{"formula": "zincblende GaAs", "sg": "F-43m, no. 216", "case": "+2.4% uniaxial strain parallel to [110]", "xc": "HSE06@PBE", "calculated Eg [eV]": 0.89, "experimental value": "unstrained GaAs (sphalerite, F-43m): band gap 1.42 eV (298 K)"}